First-principles data

α-GaN, (Sn_Ga–F_i) defect complex, charge +1, C1 symmetry by HSE06 at r2SCAN's lattice => d_min(F–Ga) at the defect 1.898 Å